Simulation summary

Within r2SCAN+rVV10//rev-vdW-DF2, the reaction SiH4* + F* → SiH3* + HF* on Si-terminated Mo3Si(110) precovered with 17.7 F per nm² (1.35 nm² cell) (remark: the same calculation in rev-vdW-DF2 missed its lab check on clean surfaces' barriers; the surface itself rearranges; the layer rearranges into a higher form than its reference, and a lower one may exist; only an estimate, as no saddle converged) is found to have an ETS − E(separately adsorbed products) of 1.09 eV. the reaction AlH(CH3)2* → AlH(CH3)* + CH3* on Al/Ni-terminated NiAl(110) precovered with 3.0 Me-amd per nm² (1.64 nm² cell, Me-amd: N,N'-dimethylacetamidinate) was studied in RPBE//rev-vdW-DF2 (remark: the barrier may be too high, as the path starts above the reactants' lowest state; the layer rearranges into a higher form than its reference, and a lower one may exist), where its ETS − E(separately adsorbed products) equals 1.08 eV and its TS energy vs. gas-phase reactant equals 1.87 eV. Within r2SCAN+rVV10//rev-vdW-DF2, the reaction H2O* + O* → 2 OH* on Si-terminated NbSi2(10-12) precovered with 13.7 O per nm² (1.53 nm² cell) (remark: the same calculation in rev-vdW-DF2 missed its lab check on clean surfaces' barriers; the surface itself rearranges; the layer has a lower arrangement that the search missed; the layer rearranges into a higher form than its reference, and a lower one may exist; may include a further rebuilding of the surface; the barrier may be too low, as DFT didn't follow the whole path) is found to have an ETS − E(separately adsorbed products) of 2.96 eV. Within r2SCAN+rVV10//rev-vdW-DF2, the reaction N2O* → NO* + N* on Ir(111) precovered with 1.9 (Cp) per nm² (1.61 nm² cell) (remark: the same calculation in rev-vdW-DF2 missed its lab check on clean surfaces' barriers; the layer has a lower arrangement that the search missed; the barrier may be too high, as the path starts above the reactants' lowest state; counts from the reactant's rearranged layer; the top may be too high, as its layer is in a higher form than the reactant's) is found to have an ETS − E(separately adsorbed products) of 1.92 eV and a TS energy vs. gas-phase reactant of -0.23 eV. Within optB88-vdW//rev-vdW-DF2, the surface reaction SiHCl3_ad → SiCl3_ad + H_ad on Si-terminated NiSi2(111) in the presence of 15.6 coadsorbed Ni per nm² (1.15 nm² cell) (remark: the same calculation in rev-vdW-DF2 missed its lab check on clean surfaces' barriers; only an estimate, as no saddle converged; a reactant or product has no intact minimum) is found to have an ETS − E(separately adsorbed products) of 0.07 eV, a TS energy vs. gas-phase reactant of -1.55 eV and a ΔΔE_TS (covered − clean, each vs. gas phase) of -1.60 eV. HCHO* dissociation to HCO* + H* on CH3/Ru(0001) with 5.9 CH3 species/nm² (1.02 nm² cell) was studied in r2SCAN+rVV10//rev-vdW-DF2 (remark: the same calculation in rev-vdW-DF2 missed its lab check on clean surfaces' barriers; an adsorbed state may be short-lived), where its ETS − E(separately adsorbed products) equals 0.67 eV. the dissociation of adsorbed SiClF3 into adsorbed SiF3 and Cl on F-covered, Si-terminated tetragonal WSi2(112) (9.6 F nm⁻²) (1.24 nm² cell) was studied in rev-vdW-DF2 (remark: this method missed its lab check on clean surfaces' barriers; the surface itself rearranges; the layer rearranges into a higher form than its reference, and a lower one may exist; an adsorbed state may be short-lived; the barrier may be too high, as the path starts above the reactants' lowest state; may include a further rebuilding of the surface), where its ETS − E(separately adsorbed products) equals 1.94 eV. the reaction Mo((CH3)3CN)2(N(CH3)2)2* → Mo((CH3)3CN)2(CH3NCH2)(N(CH3)2)* + H* on Mo(110) precovered with 14.3 Si per nm² (1.75 nm² cell) was studied in optB88-vdW//rev-vdW-DF2 (remark: the same calculation in rev-vdW-DF2 missed its lab check on clean surfaces' barriers; the surface itself rearranges; an adsorbed state may be short-lived), where its ETS − E(separately adsorbed products) equals 2.20 eV.